First-principles data

Mo3Pt2Cu3 in P-4m2, Ga substituting for Pt (next to 8 Cu and 4 Mo), 1 in 8 by DFT (r2SCAN) → unit-cell parameter a 3.911 angstrom, c-axis length 7.365 angstrom, mean distance between the dopant and its 12 nearest neighbours 2.697 angstrom, ΔV_atom/V_atom 0.002 %
H6LiNa2Rh in Fm-3m by DFT (r2SCAN) → calculated largest gap near EF 3.476 eV, calculated E_LUMO − E_HOMO 3.476 eV
FeBiSbF8 in Cm by revPBE0 → calculated E_gap 4.40 eV
Hf2S8TaZr in C2/m by r²SCAN+D3(BJ)-ATM → heat of formation -1.70 eV atom⁻¹
MoTe2 in P-6m2, neutral molybdenum antisite on the tellurium site (MoTe) (site 2 of 4), 48-atom cell by DFT (r2SCAN) (remark: doubtful) → total magnetization of the cell 0.003 Bohr magnetons, maximum site-projected spin moment 0.002 Bohr magnetons
As2Fe2SeTe in P-1 by DFT (r2SCAN) → density 7.670 g/cm³, average nearest-neighbor distance ⟨dNN⟩ 2.365 angstrom, unit-cell parameter a 5.985 angstrom, unit cell dimension b 6.074 angstrom, c-axis length 6.100 angstrom, mean bond length at the Te site for 4-fold coordination 2.558 angstrom
Ta5VSi2 in P-4m2 by MS1 → electronic DOS in a window of about ±0.4 eV centered on the Fermi energy 0.963 states/eV per atom
Pt4S4Se6Ti in P3m1 by GFN1-xTB (tight binding) (remark: doubtful: it relaxed to a cell whose proportions differ from the given one's by over 8%) → electronic DOS in a window of about ±0.4 eV centered on the Fermi energy 0.738 states/eV per atom
CHf2Se (11-20) surface in R3m, 6.8 Å film by PET-OMAD-S (machine-learned potential) → E_surf 2.15 J m-2
Ag3Mg4Pd2 (10-10) surface in P-3m1, 15.6 Å film by DFT (r2SCAN) → workfunction 4.03 eV
Mo2Se6Ta in Cm by r²SCAN+D3(BJ) → average spacing between neighboring layers 6.373 angstrom
Cu2CdSiS4 in I-42m, (100) surface, 8.1 Å film by DFT (LDA) → conduction band minimum below the vacuum level 5.55 eV
HgK2SeTe in P2_1/m, antimony on the selenium site (SbSe), 1 in 6 by DFT (LDA) → calculated largest gap near EF 0.295 eV, calculated E_LUMO − E_HOMO 0.295 eV
NbTe2, In substituting for Nb in a sheet, 1 in 12 by DFT (r2SCAN) → unit-cell parameter a 3.734 angstrom, thickness d from the bottommost to the topmost atom 3.877 angstrom, mean distance between the dopant and its 6 nearest neighbours 3.028 angstrom, change in the in-plane area per atom 1.123 %
CuIrMg2O6 in R3 by AM05 → electronic DOS in a window of about ±0.4 eV centered on the Fermi energy 0.587 states/eV per atom
CNO2Sc4 in I4/mmm by DFT (LDA) → electronic DOS in a window of about ±0.4 eV centered on the Fermi energy 0.198 states/eV per atom